DFT results

compound, symmetry, theory, remark, formation energy per atom [eV/atom]
scandium ruthenium phosphide (Sc6RuP2), P-62m, PBEsol, -, -0.87
Mg-Pd-Ga compound MgPd2Ga, Cmcm, AM05, -, -0.70
magnesium zirconium gold silicide (MgZrAu2Si2), P-6m2, PBEsol, -, -0.61
Cd2Mg2STe2Se, Amm2, PBEsol, -, -0.75
Au3PSSe3, Cm, PET-OMat-S (machine-learned potential), -, 0.02
Ta-Ir-Co-Ni compound TaIrCoNi, I-4m2, HSE06, -, -0.41
cesium gold lead telluride (CsAuPbTe2), Cmme, LDA, -, -0.44
ordered K1.5Rb0.5AgBi, Pm, r²SCAN+D3(BJ)-ATM, -, -0.41
Mg-La-Zn-Cd compound MgLaZn2Cd, I-4m2, rSCAN, doubtful: it includes the strain energy of another functional's geometry, -0.32
Cu2HgSiSTe2Se, Cm, r²SCAN+rVV10, -, -0.26
magnesium beryllium zinc telluride (MgBeZnTe3), P3m1, HSE06, -, -0.65
TiOs2Si, Fm-3m, HSE06, -, -0.85